Calculated properties

FePd (space group R-3m, No. 166) was studied in PET-OMat-S (machine-learned potential), where its mean atomic volume equals 14 Å³ per atom. Within PET-MAD-S 1.6 (machine-learned potential), SiC (space group P3m1) is found to have a second-order elastic constant C44 of 124.3 GPa, an isotropic Poisson ratio (VRH) of 0.176, a polycrystalline longitudinal elastic wave velocity vl of 11.54 km s⁻¹, a vt (polycrystal) of 7.237 km s⁻¹ and a θD from the mean sound velocity of 1080 K. In the lab, SiC (3C, F-43m) shows a Debye temperature of 1200 K (quoted as acoustic-phonon Debye temperature, approximate). In the lab, SiC (6H, 15R and 3C mixture) shows a Poisson's ratio of 0.165 (ceramic, commercial pressure-densified SiC-N, mixed polytypes, ultrasonic pulse-echo). In the lab, SiC (phase not stated) shows a longitudinal speed of sound of 12000 m/s (ceramic, sintered) and a transverse speed of sound of 7.485 km/s (ceramic). BaSrHfZrO6 (space group F-43m, No. 216) was studied in LAK, where its reciprocal of the direction-averaged inverse hole effective mass equals 1.304 m0. InB5N3As3 (space group Cm) was studied in GFN1-xTB (tight binding), where its mean atomic volume equals 12 Å³ per atom.